Simulation summary

Q: What does PBEsol give for C diffusion along the Σ13 (320)[001] symmetric tilt grain boundary in fcc Cu (remark: the same calculation in r2SCAN missed its lab check)?
A: The energy change on segregation from the lowest-energy site in bulk Cu (negative if energetically favourable) is -0.73 eV.